Computed values

Calculations on orthorhombic LiFe(CN2)2 (Pnnm) (element: Fe) with r²SCAN, contact part yield a contact contribution to the magnetic hyperfine field at the Fe site of 24.4 T.